Formula, Space group, Case, Theory, Longest Ta–neighbour distance in the first coordination sphere [Å], Strain perpendicular to the (001) plane [%]
orthorhombic O5 Ta2, Cmmm, -1% biaxial strain in the (001) plane, PBEsol, 2.173, 0.110